First-principles data

compound; space group; case; method; remark; result; expt.
As2Te3; C2/m; P(Te) (site 2 of 3), 1 in 18; DFT (LDA); doubtful; substitution energy 0.80 eV; -
Au; Fm-3m; -; DFT (PBEsol); -; "density of states within about 0.4 eV of the Fermi level 0.305 states/eV per atom; Drude plasma energy (mean over directions) 8.878 eV; resistivity times mean free path, ρλ (mean over directions) 8.459 10⁻¹⁶ Ω m²"; plasma energy = 8.6 eV (Drude model)
Sc2Te3; R-3m; nanosheet, 1 layer; r2SCAN+rVV10; doubtful: it includes the strain energy of another functional's geometry; formation energy -1.33 eV/atom; -
w-AlN; -; -; HSEsol; -; theoretical smallest direct gap 5.297 eV; band gap = 6.0 eV (hexagonal)
YInH6O6; P-6; -; B3LYP; -; theoretical band gap 5.08 eV; -
CdCl2; -; nanosheet; DFT (LDA); -; "theoretical widest gap near the Fermi level 3.701 eV; theoretical gap between filled and empty levels 3.701 eV"; -
Sb4S3Te3; -; Sn substituting for Sb (site 2 of 2) in a sheet, 1 in 8; SCAN; doubtful: it includes the strain energy of another functional's geometry; substitution energy -0.05 eV; -
ZrCuSiAs; P4/nmm; (100) surface, 7.3 Å film; DFT (LDA); -; density of states within about 0.2 eV of the Fermi level 0.496 states/eV per atom; -